Simulation summary

hexagonal Sr2Pt2I (P6_3/mmc) was studied in r2SCAN+rVV10 (remark: the magnetic order is undecided), where its largest atomic moment equals 0.20 μB, its magnetisation equals 0.03 T, its size of the spin polarisation at Fermi level equals 12 % and its lead of parallel spins over the best other order equals 0.0 meV per magnetic atom.
orthorhombic Co3SiP5 (Pmn2_1) was studied in DFT-r2SCAN (remark: the magnetic order is undecided), where its largest atomic moment equals 0.50 μB, its magnetisation equals 0.00 T, its size of the spin polarisation at Fermi level equals 0.0 % and its lead of parallel spins over the best other order equals -3 meV per magnetic atom.
MnRu2P (Fm-3m) was studied in DFT-r2SCAN, where its largest atomic moment equals 3.47 μB, its magnetisation equals 0.92 T, its size of the spin polarisation at Fermi level equals 94 % and its lead of parallel spins over the best other order equals 5.4 meV per magnetic atom.
trigonal Rh2Te3 (P-31m) was studied in DFT-r2SCAN (remark: the magnetic order is undecided), where its largest atomic moment equals 0.14 μB, its magnetisation equals 0.02 T, its size of the spin polarisation at Fermi level equals 23 % and its lead of parallel spins over the best other order equals 1.3 meV per magnetic atom.
Li2ReRu2Rh3 (P-6m2) was studied in DFT-r2SCAN (remark: the magnetic order is undecided), where its largest atomic moment equals 0.34 μB, its magnetisation equals 0.05 T, its size of the spin polarisation at Fermi level equals 12 % and its lead of parallel spins over the best other order equals 0.0 meV per magnetic atom.
Within r2SCAN+U, monoclinic Na2CrH2F8 (C2/m) (remark: the magnetic order is undecided) is found to have a largest atomic moment of 1.63 μB, a magnetisation of 0.17 T and a lead of parallel spins over the best other order of 0.0 meV per magnetic atom.
cubic Ca3TlO (Pm-3m) was studied in DFT-r2SCAN, where its largest atomic moment equals 0.16 μB, its magnetisation equals 0.05 T, its size of the spin polarisation at Fermi level equals 7 % and its lead of parallel spins over the best other order equals 19 meV per magnetic atom.
hexagonal Sc3Zr3CuPb2 (P-62m) was studied in DFT-PBE, where its largest atomic moment equals 0.03 μB, its magnetisation equals 0.02 T and its size of the spin polarisation at Fermi level equals 1 %.
triclinic Li3FeMoO5 (P1) was studied in DFT-r2SCAN (remark: the magnetic order is undecided), where its largest atomic moment equals 3.85 μB and its lead of parallel spins over the best other order equals -28 meV per magnetic atom.
hexagonal tantalum disulphide (P6_3/mmc) was studied in DFT-r2SCAN (remark: the magnetic order is undecided), where its largest atomic moment equals 0.33 μB, its magnetisation equals 0.14 T, its size of the spin polarisation at Fermi level equals 55 % and its lead of parallel spins over the best other order equals 1.4 meV per magnetic atom.
Within r2SCAN+rVV10, BiMnS2Br (C2/m) is found to have a largest atomic moment of 4.35 μB, a magnetisation of 0.00 T and a lead of parallel spins over the best other order of -30 meV per magnetic atom.
Within DFT-r2SCAN, hexagonal cobalt monoantimonide (P6/mmm) is found to have a largest atomic moment of 0.87 μB, a magnetisation of 0.00 T, a size of the spin polarisation at Fermi level of 0.0 % and a lead of parallel spins over the best other order of -33 meV per magnetic atom.
Within DFT-r2SCAN, orthorhombic Mn2FeB4 (Immm) is found to have a largest atomic moment of 2.50 μB, a magnetisation of 1.48 T, a size of the spin polarisation at Fermi level of 14 % and a lead of parallel spins over the best other order of 76 meV per magnetic atom.
tetragonal Mn2ZnAs2 (P4_2/nmc) was studied in DFT-r2SCAN, where its largest atomic moment equals 3.94 μB, its magnetisation equals 0.00 T and its lead of parallel spins over the best other order equals -425 meV per magnetic atom.
tetragonal LiFeP (P4/nmm) was studied in r2SCAN+rVV10, where its largest atomic moment equals 2.32 μB, its magnetisation equals 0.00 T, its size of the spin polarisation at Fermi level equals 0.0 % and its lead of parallel spins over the best other order equals -151 meV per magnetic atom.
tetragonal TiIrSn4 (P4/nbm) was studied in DFT-PBEsol (remark: the magnetic order is undecided), where its largest atomic moment equals 0.40 μB, its magnetisation equals 0.05 T, its size of the spin polarisation at Fermi level equals 22 % and its lead of parallel spins over the best other order equals 3 meV per magnetic atom.
Within DFT-r2SCAN, rhombohedral V5CN4 (R3m) (remark: the magnetic order is undecided) is found to have a largest atomic moment of 0.59 μB, a magnetisation of 0.12 T, a size of the spin polarisation at Fermi level of 60 % and a lead of parallel spins over the best other order of 1 meV per magnetic atom.
Within DFT-r2SCAN, Cr4AlB4 (Immm) is found to have a largest atomic moment of 0.63 μB, a magnetisation of 0.00 T, a size of the spin polarisation at Fermi level of 0.0 % and a lead of parallel spins over the best other order of -5 meV per magnetic atom.
Within DFT-r2SCAN, rhombohedral Mo6Mn (R-3) is found to have a largest atomic moment of 3.28 μB, a magnetisation of 0.00 T, a size of the spin polarisation at Fermi level of 0.0 % and a lead of parallel spins over the best other order of -5.6 meV per magnetic atom.
hexagonal LiMnSe2 (P-6m2) was studied in DFT-r2SCAN, where its largest atomic moment equals 4.07 μB, its magnetisation equals 0.55 T, its size of the spin polarisation at Fermi level equals 58 % and its lead of parallel spins over the best other order equals 37 meV per magnetic atom.
Within DFT-r2SCAN, LuTcB4 (P6/mmm) is found to have a largest atomic moment of 0.97 μB, a magnetisation of 0.24 T, a size of the spin polarisation at Fermi level of 35 % and a lead of parallel spins over the best other order of 30 meV per magnetic atom.
cubic VMnGe (F-43m) was studied in DFT-r2SCAN, where its largest atomic moment equals 3.12 μB, its magnetisation equals 0.32 T and its size of the spin polarisation at Fermi level equals 1 %.
Within DFT-r2SCAN, tetragonal MoSiAs2 (I-42d) is found to have a largest atomic moment of 1.62 μB and a size of the spin polarisation at Fermi level of 0.0 %.
TcO2 (P21/c) was studied in DFT-r2SCAN, where its largest atomic moment equals 1.18 μB, its magnetisation equals 0.00 T and its lead of parallel spins over the best other order equals -119 meV per magnetic atom.